Simulation summary

* orthorhombic GeS(100) covered by tetragonal SnO2(110): r²SCAN+rVV10 work of separation 0.653 J/m², shortest distance across 1.99 Å, interface dipole 1.10 eV